Relaxed structures from a DFT study of interstitial Zn at the Al core of the 30° Shockley partial in AlSb (F-43m)

They can include metastable forms and reference structures, such as a clean host or a free molecule. Learned potentials proposed many of the starting structures, and made any amorphous part.

The host after the guest has left (288 Al and 288 Sb atoms), relaxed in r2SCAN:
576
Lattice="23.3494 -21.4254 1.0394 22.1577 21.4254 -0.9375 0 0 17.4789" pbc="T T T"
Sb 13.61 10.252 -0.404
Al 16.151 11.138 -0.265
Al 31.301 11.117 -0.338
Sb 18.728 6.682 -0.216
Sb 26.312 6.665 -0.185
Al 21.258 7.562 -0.18
Al 28.827 7.556 -0.246
Sb 21.228 10.235 -0.196
Sb 28.789 10.226 -0.248
Al 23.753 11.121 -0.19
Sb 16.175 13.822 -0.234
Sb 23.754 13.796 -0.152
Al 18.716 14.701 -0.155
Al 26.272 14.685 -0.185
Al 18.8 4.01 -0.143
Al 26.38 3.991 -0.125
Sb 18.78 17.378 -0.055
Sb 26.299 17.361 -0.102
Al 16.57 0.455 0.044
Al 21.32 18.284 -0.036
Sb 14.116 -0.491 0.133
Al 14.139 -3.173 0.295
Al 29.256 -3.123 0.256
Sb 34.479 -3.909 0.407
Al 11.683 -6.874 0.495
Al 34.448 -6.615 0.516
Sb 11.71 -4.243 0.503
Sb 9.137 -7.648 0.636
Al 6.642 -3.15 0.767
Al 37.061 -3.101 0.887
Sb 6.7 -0.457 0.923
Al 35.109 0.718 0.858
Al 4.253 0.486 1.035
Sb 44.866 -0.458 1.178
Sb 37.419 -0.475 1.347
Al 42.353 0.444 1.261
Sb 4.609 3.143 1.314
Al 7.177 4.011 1.389
Sb 7.237 6.691 1.49
Al 37.602 4.08 1.576
Sb 37.626 6.741 1.639
Al 9.788 7.548 1.697
Sb 12.438 3.073 1.821
Sb 35.112 3.234 1.758
Al 32.579 7.627 1.835
Sb 32.564 10.285 1.845
Al 12.341 11.173 1.757
Al 14.966 4.005 1.947
Sb 14.909 6.682 1.863
Sb 30.087 6.681 1.934
Sb 17.429 10.244 1.929
Al 27.53 11.11 1.948
Sb 10.434 -0.671 1.993
Al 30.148 4.005 1.968
Sb 22.526 6.67 2.012
Al 17.446 7.567 1.954
Al 25.047 7.554 2
Sb 25.011 10.227 1.991
Al 19.963 11.126 1.987
Sb 19.98 13.801 2.024
Sb 27.519 13.783 1.983
Al 22.507 14.695 2.043
Sb 32.956 -0.393 2.098
Sb 20.076 3.114 2.064
Sb 27.644 3.106 2.065
Al 22.599 3.997 2.078
Sb 22.563 17.371 2.133
Al 25.085 18.279 2.11
Sb 25.273 -0.464 2.227
Al 12.819 0.447 2.249
Al 20.243 0.445 2.236
Al 27.771 0.433 2.203
Sb 17.734 -0.45 2.286
Sb 20.389 -18.299 2.395
Al 22.912 -17.393 2.356
Sb 22.988 -14.716 2.438
Al 25.516 -13.823 2.448
Al 22.986 -6.69 2.445
Sb 22.923 -4.018 2.372
Al 17.877 -3.123 2.399
Al 25.443 -3.133 2.378
Al 17.975 -13.804 2.496
Sb 17.976 -11.134 2.527
Sb 25.547 -11.144 2.478
Al 28.08 -10.255 2.526
Al 20.492 -10.249 2.479
Sb 20.467 -7.577 2.461
Sb 28.08 -7.574 2.495
Al 15.419 -6.707 2.546
Sb 15.376 -4.032 2.495
Sb 30.588 -3.99 2.471
Al 33.12 -3.042 2.515
Al 30.615 -6.673 2.574
Al 10.397 -3.286 2.614
Sb 33.164 -11.181 2.686
Al 12.933 -10.289 2.675
Sb 12.92 -7.626 2.708
Sb 35.71 -7.555 2.739
Al 7.872 -6.76 2.831
Sb 7.883 -4.095 2.898
Al 38.258 -6.697 2.987
Al 8.158 0.456 2.997
Sb 38.305 -4.016 3.093
Al 40.865 -3.133 3.176
Sb 3.092 -0.464 3.226
Al 0.606 0.458 3.285
Sb 41.059 -0.455 3.435
Al 38.552 0.477 3.585
Sb 8.499 3.081 3.559
Sb 38.782 3.154 3.76
Al 11.076 3.91 3.939
Sb 11.072 6.615 3.912
Al 36.368 7.586 3.852
Al 33.864 4.05 3.975
Sb 33.851 6.72 3.979
Al 13.607 7.553 4.025
Sb 13.61 10.247 3.967
Al 31.298 11.156 4.034
Al 28.827 7.56 4.126
Sb 28.794 10.235 4.123
Al 16.152 11.13 4.104
Sb 16.178 13.811 4.132
Al 31.601 0.467 4.241
Sb 16.254 3.113 4.173
Sb 31.388 3.129 4.161
Al 18.79 4.001 4.23
Al 26.388 3.999 4.246
Sb 18.723 6.677 4.155
Sb 26.313 6.672 4.186
Al 21.254 7.56 4.19
Sb 21.229 10.236 4.175
Al 23.755 11.124 4.18
Sb 23.764 13.802 4.218
Al 18.717 14.695 4.21
Al 26.286 14.696 4.185
Sb 23.875 3.107 4.272
Sb 18.78 17.37 4.302
Sb 26.338 17.376 4.267
Al 21.314 18.277 4.33
Sb 21.525 -0.457 4.417
Sb 29.091 -0.453 4.372
Al 16.409 0.45 4.439
Al 24.024 0.436 4.401
Sb 24.168 -18.29 4.531
Al 26.702 -17.385 4.546
Al 21.656 -3.128 4.548
Al 19.143 -17.393 4.599
Sb 26.78 -14.71 4.635
Al 21.729 -13.821 4.631
Sb 24.26 -7.578 4.637
Al 19.204 -6.696 4.649
Sb 19.146 -4.023 4.581
Sb 26.736 -4.017 4.581
Al 29.266 -3.119 4.618
Sb 13.88 -0.469 4.557
Sb 19.209 -14.714 4.671
Al 29.319 -13.824 4.704
Sb 21.749 -11.143 4.662
Sb 29.357 -11.142 4.724
Al 16.713 -10.265 4.725
Al 24.274 -10.254 4.659
Sb 16.693 -7.593 4.715
Al 26.79 -6.693 4.664
Al 14.098 -3.139 4.668
Sb 14.209 -11.179 4.821
Al 31.896 -10.252 4.844
Sb 31.911 -7.558 4.787
Sb 34.465 -3.908 4.781
Al 11.624 -6.694 4.873
Al 34.444 -6.611 4.889
Sb 11.59 -3.997 4.887
Sb 9.124 -7.606 5.008
Al 6.707 -3.16 5.133
Sb 6.97 -0.476 5.238
Al 37.027 -3.064 5.276
Al 4.438 0.453 5.375
Sb 44.851 -0.468 5.539
Al 42.367 0.452 5.602
Sb 37.202 -0.405 5.734
Sb 4.636 3.126 5.676
Al 7.193 4.003 5.74
Sb 7.246 6.685 5.848
Al 37.58 4.078 5.987
Sb 37.619 6.741 6.032
Al 9.793 7.55 6.06
Al 12.343 11.175 6.125
Sb 12.399 3.047 6.214
Sb 35.072 3.257 6.176
Sb 14.898 6.664 6.238
Al 32.583 7.616 6.165
Sb 32.565 10.277 6.19
Al 14.945 3.98 6.327
Sb 30.091 6.676 6.302
Al 17.438 7.559 6.326
Sb 17.424 10.239 6.301
Al 27.528 11.108 6.317
Sb 20.079 3.114 6.43
Sb 27.65 3.105 6.436
Al 22.6 3.998 6.444
Al 30.156 4 6.369
Sb 22.526 6.67 6.381
Al 25.047 7.554 6.371
Sb 25.01 10.226 6.361
Al 19.959 11.126 6.357
Sb 19.977 13.804 6.395
Sb 27.514 13.778 6.358
Al 22.506 14.697 6.411
Sb 32.743 -0.453 6.482
Sb 22.562 17.375 6.5
Al 25.086 18.286 6.469
Sb 17.755 -0.458 6.59
Sb 25.296 -0.46 6.594
Al 20.253 0.445 6.575
Al 27.808 0.433 6.55
Al 22.912 -17.388 6.726
Sb 22.927 -4.016 6.746
Al 25.449 -3.13 6.748
Sb 20.393 -18.295 6.762
Sb 22.986 -14.713 6.807
Al 25.512 -13.817 6.818
Sb 25.542 -11.142 6.847
Sb 20.468 -7.576 6.837
Al 22.988 -6.69 6.817
Sb 15.377 -4.04 6.835
Sb 30.563 -4.011 6.845
Al 17.876 -3.129 6.754
Al 12.666 0.428 6.801
Al 17.971 -13.806 6.873
Sb 17.975 -11.135 6.904
Al 28.076 -10.258 6.898
Al 20.491 -10.249 6.852
Sb 28.07 -7.581 6.866
Al 15.423 -6.713 6.899
Al 30.604 -6.688 6.947
Al 33.09 -3.077 6.897
Al 12.933 -10.296 7.001
Sb 12.922 -7.634 6.998
Al 35.058 0.717 6.981
Sb 33.166 -11.179 7.052
Sb 35.714 -7.554 7.106
Al 7.866 -6.768 7.221
Al 10.373 -3.281 7.19
Al 38.263 -6.7 7.347
Sb 7.863 -4.108 7.31
Sb 38.322 -4.021 7.438
Al 40.885 -3.145 7.538
Sb 3.111 -0.453 7.531
Al 8.005 0.485 7.549
Al 0.606 0.456 7.623
Sb 10.371 -0.663 7.805
Sb 41.147 -0.477 7.776
Al 38.651 0.394 7.88
Sb 8.463 3.114 7.948
Sb 38.803 3.094 8.118
Al 36.358 7.637 8.227
Al 11.055 3.928 8.32
Sb 11.064 6.627 8.284
Sb 13.61 10.252 8.336
Al 33.868 4.182 8.369
Sb 33.826 6.823 8.359
Al 13.604 7.557 8.395
Al 31.301 11.117 8.402
Sb 16.275 3.112 8.54
Sb 31.426 3.108 8.541
Sb 18.728 6.682 8.524
Al 28.827 7.556 8.494
Sb 21.228 10.235 8.543
Sb 28.789 10.226 8.491
Al 16.151 11.138 8.474
Al 23.753 11.121 8.549
Sb 16.175 13.822 8.505
Sb 23.867 3.104 8.641
Al 18.8 4.01 8.596
Al 26.38 3.991 8.614
Sb 26.312 6.665 8.554
Al 21.258 7.562 8.559
Sb 23.754 13.796 8.587
Al 18.716 14.701 8.584
Al 26.272 14.685 8.555
Sb 26.299 17.361 8.637
Al 31.523 0.411 8.691
Sb 18.78 17.378 8.685
Al 21.32 18.284 8.703
Sb 21.497 -0.452 8.789
Sb 29.024 -0.461 8.774
Al 24.013 0.432 8.764
Al 16.57 0.455 8.784
Sb 24.169 -18.292 8.896
Al 26.707 -17.39 8.905
Al 21.647 -3.123 8.917
Sb 14.116 -0.491 8.873
Al 19.143 -17.402 8.966
Sb 19.213 -14.723 9.04
Sb 26.782 -14.713 8.997
Al 21.729 -13.825 9.001
Sb 21.75 -11.148 9.032
Al 24.273 -10.257 9.031
Sb 24.259 -7.582 9.008
Al 19.196 -6.686 9.019
Al 26.787 -6.697 9.037
Sb 19.133 -4.012 8.952
Sb 26.731 -4.024 8.954
Al 14.139 -3.173 9.034
Al 29.256 -3.123 8.995
Al 29.324 -13.835 9.068
Sb 29.359 -11.15 9.092
Al 16.709 -10.247 9.096
Sb 16.681 -7.576 9.088
Sb 34.479 -3.909 9.146
Sb 14.192 -11.122 9.193
Al 31.898 -10.256 9.213
Sb 31.914 -7.56 9.156
Al 11.683 -6.874 9.234
Sb 11.71 -4.243 9.243
Al 34.448 -6.614 9.256
Sb 9.137 -7.648 9.375
Al 6.642 -3.149 9.506
Al 37.061 -3.101 9.626
Al 35.109 0.719 9.597
Sb 6.7 -0.457 9.662
Al 4.254 0.486 9.774
Sb 44.866 -0.458 9.918
Al 42.353 0.444 10.001
Sb 37.418 -0.475 10.086
Sb 4.61 3.143 10.054
Al 7.177 4.011 10.128
Sb 7.237 6.691 10.23
Al 37.603 4.081 10.316
Sb 37.626 6.742 10.378
Al 9.788 7.548 10.437
Sb 35.113 3.235 10.497
Al 12.341 11.173 10.497
Sb 12.438 3.073 10.56
Sb 14.909 6.682 10.603
Al 32.579 7.627 10.575
Sb 32.564 10.285 10.585
Sb 10.434 -0.672 10.732
Al 14.966 4.005 10.687
Al 30.147 4.006 10.707
Sb 30.087 6.681 10.674
Al 17.446 7.567 10.694
Al 25.047 7.554 10.739
Sb 17.429 10.244 10.668
Sb 25.011 10.227 10.73
Al 19.963 11.126 10.726
Al 27.53 11.11 10.687
Sb 27.519 13.783 10.722
Sb 32.956 -0.393 10.837
Sb 20.076 3.114 10.804
Sb 27.643 3.106 10.804
Al 22.599 3.997 10.817
Sb 22.526 6.67 10.751
Sb 19.98 13.801 10.764
Al 22.507 14.695 10.783
Al 25.085 18.279 10.849
Al 27.771 0.433 10.942
Sb 22.563 17.371 10.873
Sb 17.734 -0.45 11.026
Sb 25.272 -0.464 10.967
Al 12.818 0.447 10.989
Al 20.243 0.445 10.976
Sb 20.389 -18.3 11.135
Al 22.912 -17.393 11.096
Sb 22.923 -4.018 11.111
Al 17.877 -3.123 11.139
Al 25.443 -3.133 11.117
Sb 22.988 -14.716 11.177
Al 17.976 -13.804 11.236
Al 25.516 -13.823 11.187
Sb 25.547 -11.144 11.217
Al 20.492 -10.249 11.219
Sb 20.467 -7.577 11.201
Sb 28.08 -7.574 11.235
Al 22.986 -6.69 11.184
Sb 15.376 -4.032 11.234
Sb 30.587 -3.99 11.21
Sb 17.976 -11.134 11.267
Al 28.08 -10.255 11.265
Al 15.419 -6.707 11.286
Al 30.615 -6.673 11.314
Al 33.12 -3.042 11.255
Sb 33.164 -11.181 11.425
Al 12.933 -10.289 11.414
Sb 12.92 -7.626 11.447
Al 10.397 -3.286 11.354
Sb 35.71 -7.555 11.479
Al 7.872 -6.76 11.57
Sb 7.883 -4.095 11.638
Al 38.258 -6.698 11.727
Al 8.159 0.456 11.737
Sb 38.305 -4.016 11.833
Al 40.865 -3.133 11.915
Sb 3.093 -0.464 11.965
Al 0.606 0.458 12.024
Sb 41.058 -0.455 12.174
Al 38.552 0.478 12.324
Sb 8.499 3.082 12.298
Sb 38.783 3.154 12.5
Al 36.368 7.586 12.592
Al 11.076 3.91 12.679
Al 33.863 4.05 12.714
Sb 11.072 6.614 12.652
Sb 33.852 6.72 12.718
Sb 13.61 10.247 12.706
Al 13.607 7.552 12.764
Al 16.152 11.13 12.843
Al 31.298 11.156 12.774
Sb 16.254 3.113 12.913
Sb 31.387 3.129 12.9
Sb 18.723 6.677 12.895
Sb 26.313 6.672 12.925
Al 21.254 7.56 12.93
Al 28.827 7.56 12.866
Sb 21.229 10.236 12.915
Sb 28.794 10.235 12.862
Al 23.755 11.124 12.92
Sb 16.178 13.811 12.872
Al 18.717 14.695 12.949
Al 26.286 14.695 12.924
Al 31.6 0.467 12.98
Sb 23.875 3.107 13.012
Al 18.79 4.001 12.969
Al 26.388 3.999 12.985
Sb 23.764 13.802 12.958
Sb 18.78 17.37 13.042
Sb 26.338 17.376 13.007
Sb 29.09 -0.454 13.111
Al 24.024 0.436 13.141
Al 21.314 18.277 13.069
Sb 21.525 -0.457 13.157
Al 16.409 0.449 13.178
Sb 24.168 -18.29 13.27
Al 19.144 -17.393 13.339
Al 26.702 -17.385 13.286
Sb 19.146 -4.023 13.32
Sb 26.736 -4.017 13.321
Al 21.656 -3.128 13.288
Sb 13.879 -0.469 13.297
Sb 19.209 -14.714 13.41
Sb 26.78 -14.71 13.375
Al 21.728 -13.821 13.37
Al 29.319 -13.824 13.443
Sb 21.749 -11.143 13.401
Al 24.274 -10.254 13.398
Sb 24.26 -7.578 13.376
Al 19.204 -6.696 13.388
Al 26.79 -6.693 13.404
Al 14.098 -3.139 13.408
Al 29.266 -3.12 13.358
Sb 29.357 -11.142 13.463
Al 16.713 -10.265 13.465
Sb 16.693 -7.593 13.454
Sb 31.911 -7.558 13.526
Sb 34.465 -3.908 13.52
Sb 14.209 -11.179 13.561
Al 31.896 -10.252 13.583
Al 11.624 -6.694 13.612
Al 34.444 -6.611 13.628
Sb 11.59 -3.997 13.626
Sb 9.124 -7.606 13.747
Al 6.707 -3.16 13.872
Al 37.027 -3.064 14.015
Sb 6.97 -0.476 13.978
Al 4.438 0.453 14.115
Sb 44.85 -0.468 14.278
Al 42.366 0.451 14.341
Sb 4.635 3.126 14.415
Sb 37.201 -0.405 14.473
Al 7.192 4.003 14.479
Sb 7.246 6.685 14.587
Al 37.579 4.078 14.727
Sb 37.619 6.74 14.771
Al 9.793 7.55 14.799
Sb 35.072 3.256 14.915
Al 32.583 7.616 14.905
Sb 32.565 10.277 14.93
Al 12.343 11.175 14.864
Sb 12.399 3.047 14.954
Sb 14.898 6.664 14.977
Sb 30.091 6.676 15.042
Sb 17.424 10.239 15.04
Al 14.945 3.98 15.066
Al 30.156 4 15.109
Sb 22.526 6.67 15.12
Al 17.438 7.559 15.065
Al 25.047 7.554 15.11
Sb 25.01 10.226 15.1
Al 19.959 11.126 15.097
Al 27.528 11.108 15.057
Sb 19.977 13.804 15.134
Sb 27.514 13.778 15.097
Sb 32.742 -0.454 15.221
Sb 20.079 3.114 15.17
Sb 27.65 3.105 15.175
Al 22.6 3.998 15.184
Al 22.505 14.697 15.15
Sb 22.562 17.375 15.239
Al 25.086 18.286 15.208
Sb 17.755 -0.458 15.33
Sb 25.296 -0.46 15.333
Al 20.253 0.445 15.314
Al 27.808 0.433 15.29
Sb 20.393 -18.296 15.501
Al 22.912 -17.388 15.465
Sb 22.986 -14.713 15.546
Sb 22.927 -4.016 15.485
Al 17.877 -3.129 15.493
Al 25.448 -3.13 15.487
Al 12.666 0.428 15.54
Al 17.971 -13.807 15.613
Al 25.512 -13.817 15.558
Sb 17.975 -11.135 15.644
Sb 25.542 -11.142 15.587
Al 28.075 -10.258 15.637
Al 20.491 -10.249 15.592
Sb 20.468 -7.576 15.577
Sb 28.07 -7.581 15.605
Al 15.423 -6.714 15.638
Al 22.988 -6.69 15.556
Sb 15.377 -4.04 15.574
Sb 30.563 -4.011 15.584
Al 33.09 -3.077 15.636
Al 12.933 -10.297 15.74
Sb 12.922 -7.635 15.737
Al 30.604 -6.688 15.686
Al 35.057 0.717 15.721
Sb 33.166 -11.179 15.792
Sb 35.714 -7.554 15.845
Al 10.373 -3.281 15.93
Al 7.866 -6.768 15.96
Sb 7.863 -4.108 16.049
Al 38.263 -6.7 16.086
Sb 38.322 -4.021 16.177
Al 40.885 -3.145 16.278
Sb 3.11 -0.453 16.27
Al 8.004 0.485 16.289
Al 0.606 0.456 16.362
Sb 10.371 -0.664 16.545
Sb 41.147 -0.477 16.515
Al 38.65 0.394 16.619
Sb 8.462 3.114 16.688
Sb 38.802 3.094 16.858
Sb 11.064 6.627 17.024
Al 36.358 7.637 16.966
Al 11.054 3.928 17.059
Al 33.869 4.182 17.109
Sb 33.826 6.823 17.099
Al 13.604 7.557 17.134
Sb 16.275 3.112 17.28
Sb 31.426 3.108 17.28
Al 31.523 0.411 17.431
Sb 23.867 3.104 17.381
Sb 21.497 -0.452 17.528
Sb 29.024 -0.461 17.514
Al 24.013 0.432 17.504
Sb 24.169 -18.292 17.635
Al 26.707 -17.39 17.644
Al 19.143 -17.402 17.705
Sb 26.782 -14.713 17.736
Al 21.729 -13.825 17.741
Sb 24.259 -7.582 17.748
Sb 19.133 -4.012 17.691
Sb 26.731 -4.024 17.693
Al 21.647 -3.123 17.656
Sb 19.213 -14.723 17.779
Al 29.324 -13.835 17.808
Sb 21.75 -11.148 17.771
Sb 29.359 -11.15 17.831
Al 24.273 -10.257 17.77
Al 16.709 -10.247 17.835
Sb 16.681 -7.576 17.827
Al 19.196 -6.686 17.759
Al 26.787 -6.697 17.776
Sb 14.192 -11.122 17.933
Sb 31.914 -7.56 17.895
Al 31.898 -10.256 17.953
